Simulation summary

A C atom (in C8H12Ir; bonded to H, 2 C and Ir; one of 4 alike) of the adsorbed product of the step O-H* + Ir(EtCp)(cod) → O-Ir(cod)* + EtCpH (cod = 1,5-cyclooctadiene) on (101) face of alpha-cristobalite SiO2 carrying 4.9 hydroxyls per square nanometre as single silanols (adsorption density 0.61 nm⁻²) was studied in PBEsol ΔSCF on r2SCAN+rVV10 geometries (remark: not checked against measurements; the product may have lower forms), where its core-level C 1s binding-energy shift (relative to C bonded to H, 2 C and Ir in gaseous Ir(EtCp)(cod), C-C 1.42 to 1.44 Å, C-Ir 2.28 Å) equals -0.03 eV.

Within HSE06 ΔSCF on r2SCAN geometries, the calcium-magnesium pair (Ca(La)–Mg(Al)) in rhombohedral perovskite lanthanum aluminate (charge 0, atom: Ca with 10 O at 2.32 to 2.93 Å, part of the defect) (remark: such values missed their lab check, which had only other elements) is found to have a Ca 2p binding energy minus that of calcium substituting for lanthanum in charge state -1 of -0.28 eV.

MgZnO2 (Pmc21) with Mo on 3.12% of the Zn sites (6.6×10²⁰ cm⁻³) (ordered alloy, periodic array of neutral dopants, at the undoped r2SCAN lattice, site symmetry 1, no spin-orbit coupling) was studied in DFT (r2SCAN) (remark: not checked against measurements; another form is close in energy, and other methods may prefer it), where its energy of the lowest majority-spin VBM-derived level relative to the undoped VBM equals -0.090 eV, its spectral weight, lowest split VBM level (majority spin) equals 34 %, its doping-induced shift of the second-lowest level of the split valence band edge (majority spin) equals 0.039 eV and its 2nd-lowest Ev sublevel spectral weight (majority spin) equals 55 %.

Within r2SCAN+rVV10, initially clean Nb(110) after adsorption of 3.3 S atoms per nm² (0.92 nm² surface cell) (remark: this method missed its lab check on level shifts) is found to have a work function (WF) of 4.95 eV and a work function shift with respect to the unmodified surface of 0.26 eV.

Within RPBE on r2SCAN geometries, Y on Al's site in Al (Fm-3m) (remark: not checked against measurements) is found to have a heat of solution of Y from bulk yttrium of -0.31 eV.

The band of the O-H stretch of OH bonded to Ga (one mode per cell) at the reacting site before the step O-H* + O-SiMe2(NMe2)* → (O)2SiMe2* + HNMe2 (earlier: SiMe2(NMe2)2 binds at O-H and loses NMe2 as HNMe2) on amorphous InGaZnO4 with 6.9 OH per nm² (1.2 nm² cell) was studied in rev-vdW-DF2 (remark: such values missed their lab check in r2SCAN+rVV10; one small patch, and a learned potential made the glass), where its harmonic frequency equals 3650 1/cm.

HCOOH* → COOH* + H* on acac-precovered Rh(111) (1.9 acac/nm²) (1.57 nm² cell, acac: acetylacetonate) was studied in harmonic transition-state theory on optB88-vdW//rev-vdW-DF2 (remark: the same calculation in rev-vdW-DF2 missed its lab check on clean surfaces' barriers; any barrier to entering the layer is left out), where its log10 γ (reaction probability per gas-phase collision with the surface, no blocking by the layer, 300 °C) equals -0.4.

A Zn atom (bonded to 5 O at 1.93 to 2.16 Å) in amorphous mixed oxide of indium, gallium and zinc in the atomic proportions 1:1:2 (defect-free, melt-quenched sample 8) was studied in DFT (r2SCAN) (remark: such values missed their lab check; a learned potential made the glass), where its ⁶⁷Zn NMR quadrupolar coupling parameter C_Q equals 27.1 MHz and its electric field gradient asymmetry parameter equals 0.89.

An In atom (with a share of the trapped electrons; neighbours O at 2.05, 2.15, 2.39 and 2.60 Å; nearest metal Zn at 2.55 Å; 3.89 Å from the defect) at an O vacancy holding one H (charge -1; as H on metal; the missing O was bonded to 3 In and 1 Zn; nearest metals In at 2.0 Å, Zn at 2.4 Å, In at 2.4 Å, In at 2.5 Å and Zn at 2.9 Å) in amorphous mixed oxide of indium, gallium and zinc in the atomic proportions 2:1:3 was studied in LAK ΔSCF on r2SCAN geometries (remark: not checked against measurements; a learned potential made the glass; metals trap two of the electrons, and in HSE06 such forms are almost never as stable as charge +1; includes a lasting rearrangement of the glass; without the cell's charged background, about 0.2 eV higher per unit of positive charge), where its In 3d core-level shift (CLS) from the mean In binding energy in the pristine film equals -0.08 eV.

Within PBEsol on r2SCAN geometries, dissolved Y in HfN (Fm-3m) (rich limits set by the pure elements or spontaneous vacancies, ignoring other compounds) (remark: the same calculation in r2SCAN missed its lab check) is found to have an activation energy for Hf-vacancy-mediated diffusion at equilibrium under Hf-rich conditions, referenced to the most stable site of 6.70 eV and an activation energy for Hf-vacancy-mediated diffusion at equilibrium under N-rich conditions, referenced to the most stable site of 4.80 eV.

the reaction AlH(CH3)2* → AlH(CH3)* + CH3* on Al/Cu-terminated η2-CuAl(001) (axes b < c < a) was studied in rev-vdW-DF2 (remark: this method missed its lab check; no saddle was found on the path), where its barrier along the proposed path, relative to the adsorbed reactant equals 0.20 eV and its maximum energy along the proposed reaction path, relative to the gas-phase reactant equals -1.56 eV.

Within DFT (r2SCAN), a silicon substitutional on zinc in MgSe4Zn3 (P-43m) (ordered phase of the alloy) (remark: this charge state isn't settled) is found to have a nearest-neighbour distance dNN of Si (neighbour: Se), charge +2 of 2.31 Å, an off-center displacement of Si (charge state +2) of 0.02 Å, a nearest-neighbour distance dNN of Si (neighbour: Se), charge +1 of 2.48 Å, an off-center displacement of Si (charge state +1) of 0.01 Å, a nearest-neighbour distance dNN of Si (neighbour: Se), charge 0 of 2.43 Å and an off-center displacement of Si (charge state 0) of 1.56 Å.

Within hybrid DFT (HSE06), Zn_Al near the a-Al2O3/a-In3GaZn2O8 interface (at a depth of 0.3 Å in amorphous Al2O3 from interface 1, 4-fold coordinated by O) (remark: one site in one model; this method missed its lab check; includes rebonding) is found to have a vertical CTL (0 → -1) referenced to the VBM of a-In3GaZn2O8 of 2.67 eV, an E_relax after vertical transition (0 → -1) of 1.67 eV and a mass-weighted atomic displacement on charge capture or emission, ΔQ (0/-1) of 6.8 amu^½ Å.

InGaZnO4 (R3m) with Ge on 25% of the Zn sites (3.1×10²¹ cm⁻³) (crystal with Ga and Zn in separate layers, periodic array of neutral dopants, at the undoped r2SCAN lattice, site symmetry m, no spin-orbit coupling) was studied in DFT (r2SCAN) (remark: not checked against measurements; the host is distorted throughout the cell; one dopant per cell can't show mixed charge states), where its number of mobile carriers per dopant in the bands of the host equals 0.00.

Within DFT (r2SCAN), In on Hf's site near the interface of amorphous HfO2 on amorphous InGa3Zn2O8 (1.4 Å into the amorphous HfO2 from interface 2, at a site bonded to 6 O) (remark: one site in one model; shallow levels aren't counted) is found to have a thermodynamically stable charge state with EF at the valence band maximum of amorphous InGa3Zn2O8 of 0.00 e and a q at EF = E_CBM of amorphous InGa3Zn2O8 of -1 e.

Measurements on TiN (Fm-3m) find a work function of 3.74 eV. Within LDA on rescaled PBEsol geometries, the (375) surface plane of titanium nitride (Fm-3m) (stepped surface vicinal to Ti-ended (111), unreconstructed, PBEsol ground-state edge termination at mid-range μ, 3-fold coordinated Ti as least-coordinated atom, 1 more N atom per period than bulk and terraces) (remark: not checked against measurements) is found to have a work function Φ of 4.07 eV.

The etch step (*Si)GeCl3 + HF(g) + H2O(g) → *SiH + GeCl3F(g) + H2O(g) (HF breaking the last Ge-Si back bond, with H2O as the proton's relay) on Si(111) surface with each topmost Si atom bonded to one H atom (1.15 nm² surface cell) was studied in HSE06-D3(BJ)//r2SCAN+rVV10 (remark: not checked against measurements), where its total adsorption energy of the two co-adsorbed reactants (negative for exothermic adsorption) equals -0.78 eV, its reaction energy ΔEr (free reactants → free products) equals 0.63 eV, its energy of the adsorbed products relative to the separated reactants equals 0.06 eV and its E(both gaseous products desorbed) − E(both adsorbed) equals 0.57 eV.

The scandium-zirconium pair (Sc(Al)–Zr(Al)) in aluminum nitride (charge 0, spin 1/2, about C1 symmetry, nucleus: Zr with 4 N at 2.04 to 2.12 Å, part of the defect and with the most spin) was studied in PBEsol on HSE06 geometries (remark: not checked against measurements), where its ⁹¹Zr quadrupole coupling constant CQ equals 28.5 MHz.

Within HSE06 on r2SCAN geometries, a Zn atom (bonded to 5 O; 3.93 Å from the defect) at an O vacancy (charge +2; the missing O was bonded to 3 Zn; nearest metals Zn at 1.8 Å, Zn at 1.9 Å, Ga at 3.0 Å, Ga at 3.1 Å and Ga at 3.2 Å) in amorphous gallium-zinc oxide (1:2 Ga:Zn) (remark: such values missed their lab check; a learned potential made the glass; includes a lasting rearrangement of the glass; the sign means little, as η is near 1) is found to have a ⁶⁷Zn NMR quadrupolar coupling parameter C_Q of 12.8 MHz.

Within optB86b-vdW, a ZrSSe (S-Zr-Se from the bottom) on GaSe bilayer in AbbA CaB stacking (stacking sequence read from the bottom up, capital letters denote anions, lattice-matched by strain) (remark: not checked against measurements; sensitive to the choice of valence shells) is found to have an E − E(AbbA BcA) of 15.04 meV per unit cell and an interlayer spacing d (between the facing atomic planes) of 3.138 Å.

the short-circuited Ir/o-Hf0.5Zr0.5O2/Ir heterostructure (polar Pca2_1 phase, all layers (111)-oriented) (6 cation planes thick, ordered alloy, fcc Ir strained to fit the film, abrupt single-domain model, polarization counted from cubic fluorite, with 1 O removed for each outermost cation at its top interface, polarized toward the top interface) was studied in r2SCAN+rVV10 (remark: the same calculation in HSE06 missed its lab check), where its n-type SBH (polarization away from the interface) equals 1.99 eV, its n-type Schottky barrier with polarisation pointing towards the interface equals 1.33 eV, its p-type Schottky barrier with polarisation pointing away from the interface equals 2.56 eV and its EF − EV at the interface that the polarisation points towards equals 3.22 eV.

Within rev-vdW-DF2, the surface step Al(N(CH3)2)3* + CuI* → Al(N(CH3)2)3I* + Cu* at θ-CuAl2 (101), Al/Cu termination (remark: this method puts whole depositions too far uphill) is found to have a reaction energy relative to isolated adsorbed species, without coadsorbate interactions of 0.28 eV.

Within LAK on r2SCAN geometries, an O atom (bonded to 2 In and 2 Zn; to 1 In and 3 Zn without the defect; 3.03 Å from the defect) at an O vacancy with one H 3.9 Å away (charge -1; as H on metal; the missing O was bonded to 1 In and 3 Zn; the metals nearest to the vacant site are In at 1.7 Å, Zn at 1.8 Å, In at 2.4 Å, In at 2.5 Å and Zn at 3.2 Å) in amorphous In-Zn oxide (In:Zn = 1:2) (remark: such values missed their lab check; a learned potential made the glass; it may ionize in a larger cell; metals trap two of the electrons, and in HSE06 such forms are almost never as stable as charge +1; includes a lasting rearrangement of the glass) is found to have an electric quadrupole coupling constant C_Q of the O-17 nucleus of 2.69 MHz.

Within optB88-vdW//rev-vdW-DF2, bond cleavage in MoO2Cl2* forming MoO2Cl* + Cl* on Si-terminated tetragonal MoSi2(112) after preadsorption of 8.1 Cl atoms nm⁻² (surface cell area 1.24 nm²) (remark: the same calculation in rev-vdW-DF2 missed its lab check on clean surfaces' barriers; the layer has a lower arrangement that the search missed; the surface itself rearranges; the layer rearranges into a higher form than its reference, and a lower one may exist; may include a further rebuilding of the surface; any barrier to entering the layer is left out; no saddle was found on the path) is found to have a maximum energy along the proposed reaction path, relative to the gas-phase reactant of -0.71 eV.